Simulation summary

## Na2Cd3S6 [P-4m2]
r2SCAN+rVV10 results
net magnetization: 0.00 μ_B/atom

## PrCd3O5 [P-6m2]
r2SCAN results
remark: 4f moments left out; the magnetic order is undecided
net magnetization: 0.11 μ_B/atom

## V2Si3C3H2S4 [P3m1]
r2SCAN results
remark: the magnetic order is undecided
net magnetization: 0.00 μ_B/atom

## Ta2WO7 [Immm]
r2SCAN+rVV10 results
net magnetization: 0.02 μ_B/atom

## BaMnTaO5 [P-1]
r2SCAN+U results
remark: the magnetic order is undecided
net magnetization: 0.25 μ_B/atom

## GdY3RuI5 [Aem2]
r2SCAN results
remark: the magnetic order is undecided
net magnetization: 0.00 μ_B/atom

## copper(II) metasilicate (CuSiO3) [Pmma]
r2SCAN+U results
net magnetization: 0.00 μ_B/atom

## Cr(BF4)F2 [P-42m]
r2SCAN+U results
net magnetization: 0.00 μ_B/atom

## Hf3P4 [P4/mmm]
r2SCAN+rVV10 results
net magnetization: 0.00 μ_B/atom

## MgTa2O5 [P2/c]
r2SCAN results
net magnetization: 0.00 μ_B/atom

## Mg2AlNbO6 [R3]
r2SCAN results
net magnetization: 0.00 μ_B/atom

## RbNiO2 [Cmce]
r2SCAN results
net magnetization: 0.00 μ_B/atom